Computed values

hexagonal BaSi<sub>2</sub> (P6/mmm), K-for-Ba substitution, 1/12 substitution by N12 → substitution energy 1.76 eV
dittmarite-type KH<sub>2</sub>CoPO<sub>5</sub>, As-for-P substitution, 1/4 substitution by hybrid DFT (HSE06) → substitution energy 4.04 eV
Zn<sub>2</sub>SiO<sub>4</sub> phase II, Mo-for-Si substitution, 1/6 substitution by hybrid DFT (HSE06) → substitution energy 4.91 eV
Y2Pd9Te (P4/mmm), Bi substituting for Y, 1 in 4 by PET-OMAD-S (machine-learned potential) → substitution energy 2.42 eV
BaAg2SiSe2Te2 (Fmm2), Cl substituting for Se, 1 in 8 by DFT-LDA (remark: doubtful: it includes the strain energy of another functional's geometry) → substitution energy -0.26 eV
HfRh4Zn2Al (P4/mmm), Ge substituting for Al, 1 in 4 by PET-OMat-S (machine-learned potential) → substitution energy 0.83 eV
PtCoO2 (R-3m), Ga substituting for Pt, 1 in 7 by r2SCAN+SOC → substitution energy -1.42 eV
ZrWCoSi2 (I-4m2), Mn substituting for W, 1 in 5 by DFT (r2SCAN) (remark: doubtful) → substitution energy -1.47 eV